Formula	Space group	Functional	Strontium 4d density of states at the Fermi energy per eV per strontium atom	Palladium 4d density of states at the Fermi energy per eV per palladium atom	Zinc 3d density of states at the Fermi energy per eV per zinc atom
Zn$_{4}$Pd$_{4}$Sr$_{3}$	Immm	r2SCAN meta-GGA	0.43	0.14	0.006